Relaxed structures from a DFT study of these cases:
- an O vacancy with added H near the interface of Al2O3 on Ga-terminated GaAs(001)
- an O vacancy near the interface of Al2O3 on Ga-terminated GaAs(001)

They can include metastable forms and reference structures, such as a clean host or a free molecule. Learned potentials proposed many of the starting structures, and made any amorphous part.

A periodic cell (Al56As48Ga56H3O94, charge -1), relaxed in r2SCAN:
257
Lattice="11.3358 0 0 0 11.3358 0 -0.0466 0.1965 31.2178" pbc="T T T"
Ga 8.656 8.696 0.177
Ga 2.571 8.815 0.247
Ga 8.159 2.74 0.278
O 1.728 4.082 0.264
Ga 5.787 5.5 0.346
Ga 0.126 11.248 0.328
Ga 5.263 0.467 0.5
Ga 2.862 2.898 0.993
As 9.819 4.281 1.388
As 1.264 7.139 1.478
As 7.068 7.254 1.495
As 4.108 10.043 1.708
As 9.896 10.046 1.748
As 1.343 1.319 1.916
As 6.968 1.441 1.882
As 4.37 4.426 1.968
Ga 8.465 5.723 2.925
Ga 11.225 2.948 2.996
Ga 2.695 5.825 3.048
Ga 5.615 8.59 3.01
Ga 11.299 8.517 3.058
Ga 8.452 0.025 3.208
Ga 5.705 2.945 3.339
Ga 2.788 11.329 3.3
As 1.337 4.322 4.449
As 9.859 7.1 4.444
As 9.858 1.539 4.503
As 4.176 7.202 4.457
As 7.008 9.931 4.534
As 4.211 1.482 4.613
As 7.145 4.409 4.565
As 1.33 9.9 4.579
Ga 11.269 0.072 5.915
Ga 2.748 2.918 5.944
Ga 11.278 5.72 5.905
Ga 5.604 5.774 5.897
Ga 8.454 8.505 5.917
Ga 5.633 0.047 5.986
Ga 8.488 2.925 5.971
Ga 2.795 8.546 5.965
As 1.353 1.465 7.349
As 7.06 1.491 7.348
As 4.209 4.332 7.315
As 1.375 7.118 7.333
As 9.869 9.963 7.31
As 9.897 4.317 7.368
As 7.022 7.133 7.357
As 4.198 9.965 7.364
Ga 11.309 8.561 8.745
Ga 8.476 11.387 8.744
Ga 5.618 2.899 8.754
Ga 11.283 2.881 8.782
Ga 2.802 5.727 8.76
Ga 8.446 5.704 8.778
Ga 5.613 8.556 8.782
Ga 2.777 11.371 8.777
As 4.222 1.446 10.144
As 1.391 4.299 10.134
As 9.889 7.139 10.135
As 7.055 9.98 10.136
As 9.874 1.445 10.187
As 7.032 4.288 10.202
As 4.191 7.151 10.197
As 1.378 9.947 10.211
Ga 2.777 2.848 11.527
Ga -0.006 5.732 11.547
Ga 8.471 8.56 11.535
Ga 8.437 2.831 11.627
Ga 5.617 5.74 11.611
Ga 5.654 11.372 11.576
Ga 11.301 11.382 11.63
Ga 2.783 8.529 11.691
As 4.149 4.274 12.909
As 9.947 4.262 12.906
As 1.41 1.468 12.996
As 7.077 7.19 12.967
As 9.853 9.942 12.991
As 4.28 9.984 13.031
As 7.016 1.402 13.073
As 1.339 7.084 13.073
Ga 8.581 5.746 14.247
Ga 2.909 0.132 14.426
Ga 5.501 2.884 14.361
Ga 0.05 2.953 14.422
Ga 2.68 5.491 14.455
Ga 5.713 8.597 14.495
Ga 11.233 8.56 14.467
Ga 8.443 11.257 14.499
As 7.091 4.325 15.5
As 4.334 6.9 15.575
As 9.9 1.46 15.744
As 1.505 9.959 15.684
As 9.892 7.008 15.861
As 4.109 1.654 15.969
As 1.141 4.397 16.018
As 7.104 9.914 16.122
Ga 0.251 0.242 16.94
Ga 8.283 2.826 16.868
Ga 5.788 5.635 17.018
Ga 5.796 0.391 17.18
Ga 8.231 7.897 17.38
Ga 2.282 2.839 17.525
Ga 3.23 7.847 17.451
O 6.999 1.762 17.883
H 5.025 4.65 17.982
O 6.716 6.977 17.998
Ga 11.077 6.947 18.142
Al 1.268 9.071 18.142
O 1.287 1.309 18.18
O 8.697 3.689 18.435
O 0.017 10.39 18.39
O 4.599 8.459 18.595
O 4.78 11.234 18.675
O 9.329 7.654 18.947
O 2.764 3.954 18.988
O 11.17 5.262 19.033
O 2.263 10.062 19.352
Al 7.518 2.474 19.476
Al 5.861 7.584 19.553
Al 1.057 11.412 19.583
Al 9.982 3.974 19.671
Al 4.014 9.756 19.705
H 11.119 8.774 19.846
Al 4.322 4.089 20.047
Al 5.203 0.804 20.085
O 6.363 3.799 20.077
Al 1.329 4.808 20.09
O 4.839 6.044 20.163
O 6.913 0.771 20.345
O 0.283 3.22 20.311
O 1.804 6.662 20.319
O 9.048 2.421 20.386
O 7.239 6.915 20.549
O 6.08 9.329 20.5
Al 8.823 7.628 20.635
O 4.322 2.249 20.66
O 10.818 11.364 20.722
Al 7.194 5.187 20.847
O -0.007 8.727 20.798
O 9.007 4.975 20.899
O 1.801 0.968 21.033
Al 3.421 6.709 21.03
O 3.831 8.448 21.089
O 8.701 9.34 21.105
Al 7.315 10.501 21.193
O 4.262 11.029 21.16
O 3.03 4.694 21.274
Al 9.701 1.217 21.352
Al 0.52 7.075 21.49
Al 0.868 2.32 21.671
O 0.319 5.275 21.747
Al 10.272 9.953 21.657
Al 3.374 1.185 21.783
O 9.896 7.132 22.083
O 8.626 0.201 22.237
Al 5.006 9.3 22.186
Al 9.978 5.263 22.436
O 10.746 1.907 22.624
O 6.708 5.198 22.558
O 2.107 2.813 22.853
O 3.507 6.597 22.911
O 6.467 10.364 22.859
Al 2.907 4.531 23.036
O 5.997 7.898 23.047
O 1.013 7.702 23.081
O 6.668 2.112 23.259
O 8.998 3.874 23.347
Al 5.347 6.21 23.33
O 3.956 0.882 23.437
O 10.706 9.745 23.367
Al 7.212 3.799 23.527
O 4.56 4.406 23.624
O 3.692 9.436 23.561
Al 7.646 0.354 23.751
Al 2.623 7.955 23.813
Al 10.614 7.633 23.867
Al 9.829 2.479 24.026
O 10.6 5.84 24.076
Al 7.095 8.895 24.086
O 1.472 0.716 24.298
Al 5.312 1.629 24.263
Al 3.058 10.918 24.436
Al 0.363 10.699 24.499
Al 1.519 2.604 24.628
O 1.984 4.49 24.596
O 8.214 10.21 24.601
O 8.764 7.83 24.692
O 8.745 1.404 24.843
O 11.137 3.096 24.999
O 1.749 9.706 25.022
O 5.268 6.298 25.086
O 6.398 0.521 25.216
O 6.776 4.21 25.17
Al 4.962 4.467 25.397
Al 10.866 4.817 25.436
O 4.646 2.658 25.505
O 2.322 7.211 25.502
Al 9.462 9.407 25.521
O 11 8.192 25.605
O 6.082 8.971 25.627
O 10.594 10.799 25.855
O 3.965 11.405 25.925
Al 2.23 5.491 26.053
Al 1.318 8.487 26.248
Al 5.833 7.346 26.343
Al 7.774 1.16 26.423
O 2.012 2.322 26.389
O 9.372 5.131 26.359
Al 5.625 10.542 26.371
Al 8.945 7.111 26.514
Al 3.685 1.736 26.601
Al 7.578 4.577 26.717
O 3.742 4.875 26.668
O 0.61 5.256 26.781
O 7.319 6.513 26.812
O 7.914 2.792 27.049
O 8.853 8.921 27.113
O 4.606 7.242 27.601
Al 10.527 11.102 27.581
O 6.668 11.498 27.616
O 9.059 0.693 27.816
Al 0.853 2.31 27.788
O 6.047 4.532 27.823
O 2.074 9.031 27.77
O 4.807 9.852 27.847
O 0.693 0.565 28.041
O 10.664 3.165 28.009
O 9.921 6.925 28.014
Al 10.384 5.184 28.123
O 4.338 1.683 28.215
Al 4.508 5.546 28.281
Al 9.002 2.661 28.443
Al 3.734 8.546 28.397
O 10.995 9.708 28.528
O 8.626 4.516 28.782
Al 9.64 8.557 28.78
Al 4.82 11.322 28.779
Al 1.415 10.361 28.935
O 1.856 2.849 29.131
O 3.033 5.392 29.14
Al 7.682 11.458 29.224
Al 6.948 4.861 29.313
O 3.014 11.301 29.305
Al 3.132 1.729 29.541
O 0.095 5.355 29.597
O 8.412 9.843 29.724
Al 1.708 4.585 29.81
O 5.685 6.042 29.751
O 8.273 1.848 29.888
O 3.513 8.485 30.075
O 6.001 11.45 30.088
H 10.768 0.949 30.408
O 9.779 7.728 30.482
O 1.17 10.136 30.715
O 6.889 4.214 30.942
O 3.946 1.975 31.058
Ga 10.851 6.263 31.156

A periodic cell (Al56As48Ga56H3O94, charge +3), relaxed in HSE06:
257
Lattice="11.3358 0 0 0 11.3358 0 -0.0466 0.1965 31.2178" pbc="T T T"
Ga 8.722 8.721 0.162
Ga 2.681 8.835 0.25
Ga 8.244 2.795 0.294
Ga 0.202 11.282 0.314
Ga 5.792 5.475 0.362
Ga 5.355 0.517 0.496
Ga 3.021 3.063 0.879
As 9.879 4.357 1.411
As 7.082 7.308 1.441
As 1.329 7.189 1.479
As 4.159 10.133 1.711
As 9.954 10.103 1.733
As 1.417 1.512 1.79
As 7.029 1.52 1.897
As 4.456 4.485 2.085
Ga 8.502 5.827 2.904
Ga 11.291 3.044 2.999
Ga 0.032 8.595 3.045
Ga 5.671 8.678 2.983
Ga 2.752 5.921 3.07
Ga 8.524 0.102 3.192
Ga 2.827 0.162 3.228
Ga 5.798 3.003 3.404
As 9.9 7.207 4.441
As 9.914 1.639 4.496
As 1.383 4.427 4.468
As 4.228 7.323 4.462
As 7.058 10.031 4.522
As 1.384 10.05 4.536
As 4.249 1.58 4.63
As 7.217 4.525 4.589
Ga 11.322 0.192 5.897
Ga 2.799 3.043 5.942
Ga 11.318 5.835 5.899
Ga 5.654 5.902 5.886
Ga 8.506 8.627 5.901
Ga 2.85 8.705 5.937
Ga 5.686 0.151 5.972
Ga 8.561 3.042 5.972
As 7.101 1.621 7.35
As 4.245 4.48 7.32
As 1.412 7.273 7.316
As 9.905 10.105 7.311
As 1.389 1.603 7.351
As 9.944 4.443 7.397
As 7.064 7.274 7.361
As 4.254 10.103 7.385
Ga 2.823 0.199 8.75
Ga 8.515 0.194 8.742
Ga 5.661 3.057 8.725
Ga 2.839 5.896 8.738
Ga 0.003 8.703 8.717
Ga -0.003 3.011 8.79
Ga 8.48 5.851 8.759
Ga 5.682 8.712 8.785
As 4.242 1.637 10.141
As 1.412 4.483 10.145
As 9.904 7.302 10.143
As 9.907 1.587 10.222
As 7.058 4.455 10.207
As 4.231 7.327 10.204
As 1.413 10.106 10.184
As 7.119 10.133 10.195
Ga 5.681 0.244 11.531
Ga 2.808 3.055 11.51
Ga -0.016 5.897 11.531
Ga 0.001 0.153 11.61
Ga 8.474 3.021 11.603
Ga 5.665 5.935 11.591
Ga 2.829 8.742 11.643
Ga 8.532 8.699 11.595
As 4.167 4.515 12.921
As 7.048 1.602 13.044
As 1.395 1.657 12.953
As 9.916 4.5 12.96
As 1.349 7.297 13.047
As 4.292 10.212 13.011
As 7.099 7.352 13.058
As 9.985 10.018 13.109
Ga 2.911 0.379 14.342
Ga 11.291 3.052 14.338
Ga 5.605 3.173 14.286
Ga 8.494 0.095 14.377
Ga 2.717 5.829 14.384
Ga 8.562 5.918 14.401
Ga 5.714 8.843 14.451
Ga -0.005 8.566 14.644
As 4.266 7.246 15.643
As 9.78 1.65 15.707
As 7.046 4.543 15.694
As 4.186 1.919 15.807
As 1.571 10.257 15.803
As 1.286 4.423 15.888
As 7.174 10.144 16.033
As 9.891 7.069 16.195
H 3.405 7.973 16.633
Ga 0.139 0.509 16.925
Ga 5.873 0.682 16.98
Ga 8.165 2.914 17.049
Ga 5.714 5.992 17.084
Ga 2.552 3.013 17.403
Ga 10.824 5.027 17.448
Ga 8.242 8.332 17.498
Ga 3.055 10.295 17.702
O 1.319 1.696 17.902
O 6.883 1.9 18.023
O 9.369 3.884 18.072
O 6.646 7.428 18.067
O 4.64 11.249 18.126
H 4.962 5.17 18.163
O 10.986 11.147 18.599
O 3.818 9.032 18.887
O 2.929 3.815 19.09
O 0.121 4.539 19.141
O 9.424 8.595 19.222
O 2.08 10.805 19.233
Al 1.015 0.89 19.464
Al 10.758 9.769 19.629
Al 5.07 10.35 19.577
Al 9.961 3.454 19.708
Al 6.071 7.365 19.768
Al 6.738 1.935 19.856
O 6.305 3.784 20.088
O 6.524 11.432 20.096
O 11.031 2.006 20.225
O 8.538 2.099 20.232
Al 4.42 3.759 20.23
Al 1.568 4.605 20.196
Al 2.621 9.397 20.199
O 0.823 8.855 20.328
O 4.929 6.21 20.406
O 7.594 6.641 20.372
O 6.011 9.03 20.426
O 4.698 2.034 20.617
O 1.748 6.338 20.55
Al 8.97 7.652 20.695
O 9.156 4.581 20.885
Al 7.395 4.95 20.879
O 1.937 1.31 21.01
O 3.974 10.588 21.05
Al 9.687 1.086 21.141
O 10.333 10.714 21.061
Al 3.409 6.457 21.23
Al 7.14 10.28 21.288
O 3.195 4.513 21.39
Al 0.699 7.454 21.393
O 3.341 8.243 21.363
Al 3.629 0.971 21.534
O 0.403 4.106 21.638
O 10.333 6.914 21.585
O 8.388 8.982 21.719
Al 0.811 2.353 21.935
O 8.367 0.187 22.164
Al 4.698 9.155 22.243
Al 10.227 4.922 22.321
O 6.848 5.095 22.549
Al 9.485 10.103 22.565
O 10.66 1.576 22.668
O 6.181 10.236 22.807
O 5.857 7.779 22.927
O 2.109 2.802 23.11
O 3.482 6.373 23.071
O 1.083 7.661 23.114
O 3.998 0.713 23.281
O 6.674 2.028 23.279
O 9.102 3.703 23.327
Al 2.971 4.416 23.273
Al 5.413 6.043 23.335
Al 7.322 3.703 23.56
O 4.694 4.301 23.653
O 3.633 9.298 23.693
O 10.752 9.604 23.653
Al 7.591 0.433 23.777
O 10.818 5.662 23.875
Al 6.888 8.907 23.895
Al 2.671 7.761 23.976
Al 9.89 2.322 24.073
Al 10.847 7.459 24.07
Al 5.265 1.481 24.238
O 8.313 10.048 24.18
O 1.533 0.639 24.375
Al 3.065 10.863 24.473
O 9.077 7.68 24.646
Al 0.452 10.646 24.692
Al 1.581 2.557 24.789
O 1.995 4.488 24.833
O 8.767 1.268 24.867
O 11.181 2.975 25.025
O 5.437 6.229 25.067
O 6.452 0.385 25.174
O 6.935 4.13 25.18
O 1.804 9.678 25.227
Al 5.157 4.365 25.421
Al 11.067 4.737 25.39
Al 9.541 9.319 25.411
O 4.724 2.559 25.47
O 6.176 8.939 25.555
O 2.417 7.124 25.661
O 11.176 8.005 25.755
O 10.549 10.764 25.897
O 4.062 11.398 25.867
O 9.52 5.113 26.264
Al 5.992 7.294 26.314
Al 1.437 8.409 26.417
Al 5.677 10.488 26.382
Al 7.83 1.117 26.485
O 2.086 2.24 26.486
Al 2.338 5.428 26.457
Al 9.115 7.053 26.479
Al 3.774 1.706 26.627
O 3.943 4.727 26.617
Al 7.744 4.566 26.735
O 7.476 6.487 26.759
O 0.609 5.156 26.869
O 8.009 2.748 27.033
O 8.926 8.882 27.011
O 4.777 7.238 27.583
Al 10.542 11.037 27.635
O 6.723 11.461 27.588
O 6.148 4.543 27.739
O 4.858 9.835 27.842
O 9.092 0.654 27.868
Al 0.892 2.253 27.867
O 2.184 8.982 27.905
O 9.959 6.884 28.039
O 0.717 0.512 28.07
O 10.711 3.109 28.067
Al 10.449 5.149 28.1
O 4.435 1.657 28.224
Al 4.55 5.525 28.157
O 2.737 5.637 28.418
Al 9.049 2.641 28.464
Al 3.855 8.489 28.45
O 11.064 9.634 28.521
O 8.629 4.509 28.678
Al 9.684 8.516 28.762
Al 4.863 11.29 28.809
Al 1.476 10.344 28.966
O 1.961 2.899 29.113
Al 7.74 11.448 29.236
Al 6.937 4.805 29.282
O 3.071 11.323 29.317
Al 3.219 1.75 29.547
Al 1.786 4.722 29.572
O 0.108 5.313 29.626
O 5.456 5.764 29.746
O 8.467 9.822 29.683
O 8.311 1.872 29.91
O 3.693 8.456 30.138
O 6.072 11.44 30.085
H 10.826 0.928 30.357
O 9.831 7.738 30.482
O 1.253 10.145 30.735
O 4.066 2.033 31.034
O 7.034 4.322 30.952
O 2.337 4.644 31.158
Ga 10.906 6.301 31.152

A periodic cell (Al56As48Ga56H3O94, charge +1), relaxed in HSE06:
257
Lattice="11.3358 0 0 0 11.3358 0 -0.0466 0.1965 31.2178" pbc="T T T"
O 1.753 4.092 0.231
Ga 8.662 8.691 0.151
Ga 2.566 8.816 0.232
Ga 8.16 2.737 0.254
Ga 5.794 5.482 0.328
Ga 0.124 11.242 0.322
Ga 5.259 0.463 0.489
Ga 2.856 2.899 0.982
As 9.81 4.279 1.384
As 1.254 7.138 1.472
As 7.062 7.251 1.483
As 4.097 10.042 1.709
As 9.889 10.036 1.746
As 1.331 1.323 1.919
As 6.962 1.447 1.873
As 4.369 4.426 1.968
Ga 8.451 5.72 2.918
Ga 11.208 2.945 2.996
Ga 2.682 5.824 3.04
Ga 5.601 8.582 3.003
Ga 11.287 8.507 3.058
Ga 8.438 0.02 3.199
Ga 5.696 2.941 3.341
Ga 2.776 11.328 3.302
As 9.839 1.534 4.513
As 1.319 4.321 4.455
As 9.841 7.094 4.453
As 4.155 7.201 4.468
As 6.99 9.929 4.536
As 4.198 1.48 4.624
As 7.132 4.409 4.578
As 1.315 9.897 4.589
Ga 11.248 0.065 5.918
Ga 2.725 2.915 5.944
Ga 11.254 5.709 5.912
Ga 5.579 5.77 5.9
Ga 8.431 8.5 5.914
Ga 5.615 0.04 5.992
Ga 8.466 2.918 5.983
Ga 2.774 8.545 5.985
As 4.179 4.33 7.333
As 9.841 9.957 7.326
As 1.329 1.462 7.364
As 7.035 1.485 7.376
As 9.872 4.309 7.4
As 1.338 7.111 7.359
As 6.996 7.133 7.372
As 4.183 9.967 7.398
Ga 5.581 2.896 8.764
Ga 11.259 2.864 8.801
Ga 2.77 5.723 8.773
Ga 8.404 5.697 8.788
Ga 11.258 8.545 8.761
Ga 5.6 8.554 8.805
Ga 2.751 11.381 8.792
Ga 8.451 11.375 8.76
As 9.847 1.426 10.226
As 4.186 1.461 10.193
As 1.36 4.29 10.172
As 6.981 4.29 10.233
As 4.164 7.147 10.22
As 9.821 7.133 10.184
As 1.346 9.934 10.215
As 7.043 9.976 10.191
Ga 8.385 2.82 11.623
Ga 2.753 2.874 11.584
Ga 5.567 5.739 11.645
Ga 11.267 5.71 11.551
Ga 8.415 8.539 11.621
Ga 11.271 11.335 11.638
Ga 5.625 11.378 11.596
Ga 2.761 8.544 11.684
As 9.867 4.262 12.936
As 1.391 1.423 13.012
As 4.106 4.313 13.02
As 6.977 1.415 13.109
As 1.312 7.068 13.059
As 6.949 7.205 13.074
As 9.869 9.886 13.076
As 4.252 9.979 13.058
Ga 11.252 2.821 14.345
Ga 8.459 5.725 14.261
Ga 2.922 0.133 14.448
Ga 5.506 2.925 14.422
Ga 2.686 5.652 14.517
Ga -0.008 8.512 14.523
Ga 8.393 11.228 14.47
Ga 5.494 8.543 14.635
As 7.004 4.398 15.649
As 9.841 1.383 15.749
As 1.585 9.951 15.791
As 1.232 4.132 15.917
As 9.818 6.984 15.874
As 4.141 1.649 16.021
As 3.935 7.131 15.982
As 7.058 9.924 16.105
Ga 8.356 2.882 16.913
Ga 0.227 0.199 16.961
Ga 5.605 5.779 17.097
Ga 5.863 0.433 17.247
Ga 10.822 5.189 17.233
Ga 8.185 8.01 17.354
Ga 2.367 2.722 17.604
Ga 2.703 8.73 17.714
O 7.117 1.86 17.969
O 9.485 3.957 17.961
O 6.655 7.132 17.981
H 1.011 7.942 18.047
H 5.048 4.683 18.118
O 1.288 1.241 18.178
O 11.185 10.429 18.426
O 4.348 8.459 18.661
O 4.816 11.267 18.695
Al 11.089 8.747 18.837
O 9.428 8.045 18.865
O 2.804 3.929 18.98
O -0.016 5.28 19.007
O 2.358 10.037 19.234
Al 1.127 11.331 19.55
Al 5.823 7.644 19.556
Al 7.38 2.306 19.67
Al 10.129 3.958 19.662
Al 4.044 9.77 19.846
Al 4.353 4.115 20.034
Al 5.113 0.804 20.137
O 9.092 2.378 20.092
O 6.464 3.805 20.071
Al 1.417 4.843 20.099
O 4.922 6.081 20.215
O 0.357 3.215 20.294
O 1.903 6.686 20.289
O 6.826 0.766 20.39
O 7.358 6.944 20.418
O 6.074 9.342 20.457
Al 8.895 7.734 20.59
O -0.022 8.653 20.6
O 4.341 2.294 20.686
O 10.873 11.353 20.726
O 9.065 4.921 20.814
Al 7.259 5.233 20.827
O 1.847 0.936 20.985
Al 3.478 6.726 21.062
O 8.742 9.411 21.124
Al 9.715 1.228 21.243
O 3.87 8.466 21.185
Al 7.319 10.508 21.231
O 4.226 11.058 21.207
O 3.08 4.711 21.262
Al 0.574 7.113 21.411
Al 0.897 2.271 21.631
O 0.333 5.321 21.648
Al 10.404 9.885 21.587
Al 3.349 1.272 21.862
O 9.902 7.151 22.03
O 8.562 0.336 22.162
Al 5.04 9.278 22.297
Al 10.011 5.287 22.378
O 10.728 1.952 22.519
O 6.766 5.237 22.526
O 2.19 2.759 22.781
O 3.554 6.58 22.925
O 6.481 10.358 22.852
Al 3.003 4.526 23.029
O 1.056 7.715 23.017
O 6.062 7.895 23.053
O 6.677 2.145 23.261
O 9.014 3.893 23.282
Al 5.403 6.209 23.349
O 10.773 9.747 23.303
O 3.996 0.889 23.468
Al 7.227 3.829 23.52
O 4.647 4.41 23.624
O 3.74 9.423 23.619
Al 7.684 0.378 23.74
Al 10.662 7.641 23.826
Al 2.647 7.948 23.808
Al 9.84 2.493 23.959
O 10.641 5.847 24.011
Al 7.17 8.871 24.113
O 1.492 0.715 24.246
Al 5.355 1.635 24.292
O 2.041 4.452 24.54
O 8.285 10.211 24.529
Al 0.394 10.691 24.474
Al 3.095 10.922 24.458
Al 1.551 2.594 24.603
O 8.788 7.833 24.676
O 8.784 1.419 24.808
O 11.166 3.109 24.907
O 1.779 9.717 25.012
O 5.312 6.314 25.094
O 6.452 0.513 25.201
O 6.831 4.247 25.16
Al 5.026 4.481 25.429
Al 10.871 4.82 25.383
O 4.697 2.672 25.524
O 2.318 7.203 25.468
O 11.034 8.209 25.55
Al 9.5 9.406 25.504
O 6.144 8.979 25.633
O 10.623 10.8 25.825
O 4.011 11.424 25.926
Al 2.245 5.476 26.008
Al 1.34 8.491 26.231
O 9.399 5.152 26.313
Al 7.814 1.161 26.408
O 2.03 2.313 26.36
Al 5.87 7.357 26.359
Al 5.666 10.547 26.379
Al 8.97 7.115 26.501
Al 3.712 1.754 26.603
O 3.752 4.887 26.633
Al 7.621 4.588 26.725
O 0.627 5.239 26.714
O 7.353 6.526 26.824
O 7.928 2.791 27.017
O 8.889 8.924 27.087
O 4.621 7.256 27.588
Al 10.549 11.103 27.557
O 6.703 11.503 27.599
O 2.091 9.036 27.748
O 9.09 0.705 27.781
Al 0.864 2.311 27.768
O 6.036 4.547 27.768
O 4.828 9.859 27.839
O 0.706 0.57 28.021
O 10.674 3.175 27.971
O 9.966 6.931 27.978
Al 10.405 5.185 28.081
O 4.345 1.683 28.219
Al 4.493 5.56 28.256
Al 9.014 2.659 28.409
Al 3.745 8.556 28.388
O 11.015 9.71 28.501
O 8.602 4.526 28.699
Al 9.666 8.558 28.762
Al 4.813 11.32 28.78
Al 1.425 10.361 28.923
O 1.867 2.852 29.105
O 2.996 5.417 29.072
Al 7.689 11.461 29.211
Al 6.928 4.852 29.272
O 3.016 11.301 29.29
Al 3.129 1.725 29.534
O 0.085 5.339 29.575
O 5.653 6.005 29.731
O 8.427 9.849 29.704
Al 1.71 4.589 29.779
O 8.289 1.854 29.859
O 3.511 8.502 30.061
O 6.006 11.454 30.075
H 10.759 0.948 30.405
O 9.779 7.723 30.455
O 1.173 10.141 30.701
O 6.911 4.222 30.905
O 3.931 1.962 31.056
Ga 10.85 6.255 31.133
